When KCoS2 (P-3m1) is calculated with r2SCAN+rVV10, the net spin moment is 0.00 μB per atom.
When VCuGa2 (P4/mmm) is calculated with DFT-r2SCAN, the net spin moment is 0.00 μB per atom.
When Be2TeSe (R3m) is calculated with vdW-DF-cx, the net spin moment is 0.00 μB per atom.
We ran r2SCAN+rVV10 on ThGe2 (P6/mmm) and found that its net spin moment is 0.00 μB per atom.
We ran r2SCAN+rVV10 on KI (P63/mmc) and found that its net spin moment is 0.00 μB per atom.
We ran rev-vdW-DF2 on Ca2CdBr6 (R-3) and found that its net spin moment is 0.00 μB per atom.
When TlBiCl6 (C2/m) is calculated with optB88-vdW, the net spin moment is 0.00 μB per atom.
When PbMg(BO3)2 (R-3) is calculated with r2SCAN+rVV10, the net spin moment is 0.00 μB per atom.
We ran DFT-r2SCAN on Ni9Zn2B8 (C2/m) and found that its net spin moment is 0.00 μB per atom.
We ran DFT-r2SCAN on CuAl2-type Zr2Ni and found that its net spin moment is 0.00 μB per atom.
We ran r2SCAN+rVV10 on Na5TeCl3 (Cm) and found that its net spin moment is 0.00 μB per atom.
We ran DFT-PBE on CeB2 (P6/mmm) and found that its net spin moment is 0.00 μB per atom.
When Tm3Cu4Si4 (Immm) is calculated with DFT-r2SCAN (remark: 4f moments left out), the net spin moment is 0.00 μB per atom.
When FeCo2Sn3 (Cmmm) is calculated with DFT-r2SCAN, the net spin moment is 0.00 μB per atom.
When LiScO2 (I41/amd) is calculated with BEEF-vdW, the net spin moment is 0.00 μB per atom.
When CaLuInO4 (Imma) is calculated with DFT-r2SCAN, the net spin moment is 0.00 μB per atom.
We ran r2SCAN+rVV10 on ScPdSb (P4/nmm) and found that its net spin moment is 0.00 μB per atom.
We ran r2SCAN+D4 on TiS2 (P63mc) and found that its net spin moment is 0.00 μB per atom.
When SrCu2 (P6/mmm) is calculated with DFT-PBE, the net spin moment is 0.00 μB per atom.
When Nb3NiSi3 (Immm) is calculated with DFT-PBEsol, the net spin moment is 0.00 μB per atom.
When TlTcO4Cl2 (Fmm2) is calculated with r2SCAN+rVV10, the net spin moment is 0.00 μB per atom.
We ran DFT-r2SCAN on CaThN2 (I41/amd) and found that its net spin moment is 0.00 μB per atom.
When ScF3 (Pnma) is calculated with r2SCAN+rVV10, the net spin moment is 0.00 μB per atom.
When LiMg2F5 (Pmn21) is calculated with DFT-r2SCAN, the net spin moment is 0.00 μB per atom.
We ran DFT-r2SCAN on AcAl11SiO17N2 (P63mc) and found that its net spin moment is 0.00 μB per atom.
We ran DFT-r2SCAN on Ca2SbI (R-3m) and found that its net spin moment is 0.00 μB per atom.
When Be4Al5B11O28 (P1) is calculated with DFT-r2SCAN, the net spin moment is 0.00 μB per atom.
When ZrAu2Zn (Fm-3m) is calculated with DFT-r2SCAN, the net spin moment is 0.00 μB per atom.
When Ca2MgH6 (P-3m1) is calculated with DFT-r2SCAN, the net spin moment is 0.00 μB per atom.
We ran r2SCAN+rVV10 on Mo3Se2Br2 (P-1) and found that its net spin moment is 0.00 μB per atom.
When NbSBr (I-4m2) is calculated with DFT-r2SCAN, the net spin moment is 0.00 μB per atom.
When PrCuSi (P63/mmc) is calculated with DFT-r2SCAN (remark: 4f moments left out), the net spin moment is 0.00 μB per atom. Experimentally, PrCuSi (AlB2 type, P6/mmm) has a saturation moment per atom of 0.673 μB.